Calculated properties

The (111) face of VCo3 (space group Pm-3m, cubic) (4.0 Å film) was studied in r2SCAN (remark: doubtful), where its electronic DOS in a window of about ±0.2 eV centered on the Fermi energy equals 0.544 states/eV per atom, its spin polarization near EF equals -44.70 % and its largest local magnetic moment (spin contribution) equals 1.928 μB.
Within PBEsol+SOC, the (110) surface of TiFe2Ga (space group Fm-3m) (8.1 Å film) is found to have an electronic DOS in a window of about ±0.2 eV centered on the Fermi energy of 0.923 states/eV per atom and a largest local magnetic moment (spin contribution) of 1.803 μB.
Within r2SCAN+rVV10+SOC, AuCu3 (space group Pmmm) is found to have an electronic DOS in a window of about ±0.2 eV centered on the Fermi energy of 0.285 states/eV per atom and an average band velocity magnitude at EF of 9.562 10⁵ m/s.
Within r2SCAN, the (110) surface of V5Mo3 (space group P4/mmm) (4.3 Å film) is found to have an electronic DOS in a window of about ±0.2 eV centered on the Fermi energy of 1.487 states/eV per atom.
Within r2SCAN, FeZn (space group P4/mmm) is found to have an electronic DOS in a window of about ±0.2 eV centered on the Fermi energy of 0.395 states/eV per atom, an average band velocity magnitude at EF of 5.943 10⁵ m/s, a spin polarization near EF of -36.23 % and a largest local magnetic moment (spin contribution) of 2.739 μB.
Within HSE06, the (010) face of Ti3In2Se6 (space group C2/m, monoclinic) (16.0 Å film) is found to have an electronic DOS in a window of about ±0.2 eV centered on the Fermi energy of 0.318 states/eV per atom.
The (001) face of Au3Ag4In2 (space group C2/m, monoclinic) (8.2 Å film) was studied in HSEsol+SOC (remark: doubtful), where its electronic DOS in a window of about ±0.2 eV centered on the Fermi energy equals 0.284 states/eV per atom.
The (010) face of Pt5AgZn6 (space group Cmmm, orthorhombic) (12.0 Å film) was studied in HSE06, where its electronic DOS in a window of about ±0.2 eV centered on the Fermi energy equals 0.263 states/eV per atom.
Within r2SCAN+SOC, HfTiNbSi6 (space group Imm2, orthorhombic) is found to have an electronic DOS in a window of about ±0.2 eV centered on the Fermi energy of 0.494 states/eV per atom.
The (110) face of Heusler TaNi2Ga (8.4 Å film) was studied in PBEsol, where its electronic DOS in a window of about ±0.2 eV centered on the Fermi energy equals 0.745 states/eV per atom.
The (101) face of tetragonal pentavanadium trisilicide (6.3 Å film) was studied in HSEsol, where its electronic DOS in a window of about ±0.2 eV centered on the Fermi energy equals 0.511 states/eV per atom.
The (110) face of ScHfRuCo (space group F-43m, cubic) (6.7 Å film) was studied in PBEsol (remark: doubtful), where its electronic DOS in a window of about ±0.2 eV centered on the Fermi energy equals 0.925 states/eV per atom.
Within r2SCAN+SOC, the (100) face of CaRuIrSi2 (space group I-4m2, tetragonal) (8.2 Å film) is found to have an electronic DOS in a window of about ±0.2 eV centered on the Fermi energy of 0.523 states/eV per atom.
Within HSE06, the (100) face of W2CoPt (space group I4/mmm, tetragonal) (9.4 Å film) is found to have an electronic DOS in a window of about ±0.2 eV centered on the Fermi energy of 0.669 states/eV per atom.
Within PBEsol, VRu3Si2 (space group P4/mmm, tetragonal) is found to have an electronic DOS in a window of about ±0.2 eV centered on the Fermi energy of 0.562 states/eV per atom, a spin polarization near EF of 0.18 %, a G_Hill of 124.8 GPa, a Hill Young's modulus EH of 325.4 GPa, a C11 of 472.5 GPa and a C12 of 165.0 GPa.
Within WC, the (001) face of Y2Al3Si2 (space group C2/m, monoclinic) (19.3 Å film) is found to have an electronic DOS in a window of about ±0.2 eV centered on the Fermi energy of 0.427 states/eV per atom.
Within PBEsol, the (10-10) face of HfNi3Zn2 (space group P-3m1, trigonal) (7.2 Å film) is found to have an electronic DOS in a window of about ±0.2 eV centered on the Fermi energy of 0.661 states/eV per atom.
The (010) face of Zr2CoNi (space group P2_1/m, monoclinic) (4.0 Å film) was studied in r2SCAN, where its electronic DOS in a window of about ±0.2 eV centered on the Fermi energy equals 1.012 states/eV per atom.
The (100) surface of FeIr2Rh (space group I4/mmm) (7.6 Å film) was studied in HSE03, where its electronic DOS in a window of about ±0.2 eV centered on the Fermi energy equals 0.671 states/eV per atom, its spin polarization near EF equals -15.40 % and its largest local magnetic moment (spin contribution) equals 3.624 μB.
Within r2SCAN+SOC, TiTa2Ru4Al (space group R-3m, rhombohedral) is found to have an electronic DOS in a window of about ±0.2 eV centered on the Fermi energy of 0.423 states/eV per atom.
The (010) surface of WRuCu2Al6 (space group Amm2) (8.5 Å film) was studied in PBEsol, where its electronic DOS in a window of about ±0.2 eV centered on the Fermi energy equals 0.474 states/eV per atom.
Sc2MoMn (space group P4mm, tetragonal) was studied in HSE06, where its electronic DOS in a window of about ±0.2 eV centered on the Fermi energy equals 0.509 states/eV per atom and its average band velocity magnitude at EF equals 2.877 10⁵ m/s.
The (100) face of YZnRhGe2 (space group I-4m2, tetragonal) (4.0 Å film) was studied in HSE12s, where its electronic DOS in a window of about ±0.2 eV centered on the Fermi energy equals 0.339 states/eV per atom.
Within HSE06, Ag5Se (space group P-62m, hexagonal) is found to have an electronic DOS in a window of about ±0.2 eV centered on the Fermi energy of 0.153 states/eV per atom.